First-principles data

formula & symmetry & functional & smallest vertical gap relative to the band gap E$_{g}$, both from DD-r2SCANH [eV] \\
\hline
MgZn3Te4 & P-43m & DD-r2SCANH with spin-orbit coupling & 0.00 \\